According to B3LYP-D4/C-PCM with no outer waters, aqueous-phase [Mn(NH<sub>2</sub>OH)(OH)(H<sub>2</sub>O)<sub>4</sub>]+ (octahedral, sextet, ligand bound by 1 amine N, protonated at O on N; ligand, in any protonation state: hydroxylamine) has a Mn–N_amine bond distance of 2.309 Å, a Mn–OH distance of 2.064 Å, a minimum Mn–O(H2O) bond distance of 2.256 Å and a longest Mn–O(H2O) bond of 2.264 Å.